CsIrF6 [No. 2]
functional: HSE06
calculated bandgap energy: 2.0 eV

YNi6Ge4 [No. 187]
functional: r²SCAN
bare intraband plasma frequency ħω_p: 3.17 eV
lowest principal unscreened plasma frequency: 2.93 eV
first (lowest) plasmon energy: 17.98 eV
solar absorptance at zero transmittance: 45 %
visible light transmission (VLT) through a 10 nm film: 28 %
spectral width of the hyperbolic regime: 0.00 eV

TiMnRhSi [No. 216]
functional: r²SCAN
energy separation between the two highest valence bands: 0.00 eV

K3NbO2S2 [No. 42]
functional: HSE06
calculated minimum direct band gap: 4.22 eV
calculated SOC-corrected band gap: 4.06 eV

GdLuO3 [No. 62]
functional: r2SCAN shifted to the HSE06 gap
static index of refraction (electronic only): 1.98
optical dielectric constant: 3.93
index of refraction at 589 nm: 2.01
birefringence Δn at long wavelengths: 0.050
Δn at 589 nm: 0.053
Vd: 50

BaPtSn4 [No. 63], 119Sn Mössbauer resonance
functional: r²SCAN
⟨δ⟩ relative to CaSnO3 or SnO2: 2.41 mm/s

Pt12Zn3Ge [P4/mmm]
functional: r²SCAN
Im ε_inter at ħω = 3 eV: 17
Im ε_inter at ħω = 5 eV: 5.5

Sc5SnSe4 [No. 87]
functional: r²SCAN
volume: 21 Å^3/atom

Cs3GaBi2 [No. 72]
functional: r2SCAN+rVV10
Bi quadrupolar coupling constant CQ (absolute value): 637 MHz
highest Bi NQR frequency: 105 MHz

Cs2MgH4 [No. 62]
functional: HSE06
calculated bandgap energy: 4.9 eV

Li3FeHP2O8 [P-1]
functional: HSE06
calculated bandgap energy: 4.3 eV

Ba3Lu4O9 [No. 146]
functional: r2SCAN shifted to the HSE06 gap
ordinary index no at 589 nm (E ⊥ c): 1.99
RI at 589 nm (along c): 2.02